First-principles data

NiPt2 in #139, (001) facet, 22.0-Å-thick slab | DFT (PBEsol) (remark: doubtful) | magneto-crystalline anisotropy energy per atom (positive values indicate an easy axis) 0.016 meV atom⁻¹ | MCA energy per film area (positive: easy axis, negative: easy plane) 0.407 mJ/m²
AlCoRh2 in #225 | DFT (PBEsol) | density of states N(E) averaged over approximately E_F ± 0.2 eV 1.202 states/eV per atom | ⟨v_F⟩ 1.552 10⁵ m/s | spin polarisation in the vicinity of the Fermi level -83.44 % | Hill shear modulus 80.85 GPa | modulus of elasticity (Hill average) 216.6 GPa | C11 284.7 GPa
Ga2Mg5Ca in #71, Si atom occupying a Ga lattice site (Si(Ga)), site fraction 1/6 | MS-B86bl (remark: doubtful: it includes the strain energy of another functional's geometry) | substitution energy 0.14 eV
Mo5Ta3 in #139, (100) facet, 11.2-Å-thick slab | hybrid DFT (HSE06) | computed band gap 0.00 eV
CuPtFe in #44, (100) facet, 5.4-Å-thick slab | AM05 | work function φ 4.39 eV
FeScLa2O6 in #2, neutral Li interstitial (Li(i)), 30-atom host supercell | DFT (r2SCAN) (remark: not the ground state) | total spin moment per cell 14 Bohr magnetons | largest atomic spin magnetic moment 3.894 Bohr magnetons
InAl2BAs4 in R3m, (11-20) surface, 7.9 Å film | DFT (LDA) (remark: doubtful: it includes the strain energy of another functional's geometry) | surface formation energy 0.59 J/m^2
Nb2Pd9Bi in P4/mmm, W substituting for Nb, 1 in 4 | r2SCAN+SOC | substitution energy 2.09 eV
discandium carbide (Sc2C) in #164, La atom occupying a Sc lattice site (La(Sc)), site fraction 1/18 | DFT (r2SCAN) | density of states N(E) averaged over approximately E_F ± 0.4 eV 0.753 states/eV per atom
BaSbP2 in #12 | LAK (remark: doubtful: it includes the strain energy of another functional's geometry) | formation energy -0.67 eV/atom
TiCo8 in I4/mmm, neutral Co vacancy (next to 10 Co and 2 Ti), 27-atom cell, Ti-rich | DFT (r2SCAN) (remark: doubtful) | formation enthalpy 1.47 eV
1T-vanadium diselenide in #164 | N12 | density of states N(E) averaged over approximately E_F ± 0.4 eV 0.753 states/eV per atom | spin polarisation in the vicinity of the Fermi level 12.27 % | largest atomic spin magnetic moment 0.578 Bohr magnetons
Al4P3As in Amm2, neutral P-on-Al antisite (site 1 of 5), 32-atom cell, from the pure elements | hybrid DFT (HSE06) (remark: doubtful: it includes the strain energy of another functional's geometry) | formation enthalpy 3.62 eV
Al2InScCu4S4Se4 in #5 | hybrid DFT (HSE06) | mean In–neighbor distance (4 nearest neighbors) 2.531 angstrom | mean Sc–neighbor distance (4 nearest neighbors) 2.514 angstrom
ZnPtSr in #187 | DFT (r2SCAN) | cell length a 4.351 angstrom | unit-cell parameter c 4.318 angstrom | theoretical density 8.165 g/cm3 | avg. NN distance r_NN 2.779 angstrom | shortest interatomic distance d_min 2.512 angstrom
IGZO (InGaZnO4) in #160, Re atom occupying a Ga lattice site (Re(Ga)), site fraction 1/4 | hybrid DFT (HSE06) | computed width of the largest electronic gap close to E_F 1.442 eV | computed occupied-unoccupied gap 0.942 eV | total spin moment per cell 4 Bohr magnetons; vs experiment: undoped InGaZnO4 (phase not stated): band gap = 3.4 eV
ReWS4 in #2, ultrathin sheet, 2-layer stack | HSE06+D3(BJ) | ionisation energy 6.12 eV
Ni5GeS2 in #139, neutral Ge on the S site (Ge(S)), 32 atoms per supercell, pure elements as reference | rVV10 | formation enthalpy 1.11 eV
strontium hydride fluoride (SrHF) in #129, (100) facet, 14.3-Å-thick slab | LAK | ionisation energy 4.24 eV
AuV5 in #65, (100) facet, 6.5-Å-thick slab | mBEEF (remark: doubtful: it includes the strain energy of another functional's geometry) | surface formation energy 2.52 J/m^2
Sn4Pt3 in #166, neutral vacant Sn site (Va(Sn)) (6-fold site), 28-atom supercell, Sn-rich conditions | DFT (r2SCAN) | formation enthalpy 2.22 eV
SnGa2Te in #122, (110) facet, 10.9-Å-thick slab | DFT (r2SCAN) | ionisation energy 4.62 eV
Rh3MnSc2 in #65, (100) facet, 4.4-Å-thick slab | r2SCAN+rVV10 | density of states N(E) averaged over approximately E_F ± 0.2 eV 0.486 states/eV per atom | spin polarisation in the vicinity of the Fermi level -6.86 % | largest atomic spin magnetic moment 4.254 Bohr magnetons
germanium nitride (Ge3N4), (0001)-oriented film, ≈8 Å thick, N → As substitution at the outermost N sites | DFT (PBEsol) | avg. NN distance r_NN 1.847 angstrom | z_max − z_min of the atomic positions 8.947 angstrom | distance from a substituted site to the nearest host atom in the film 2.461 angstrom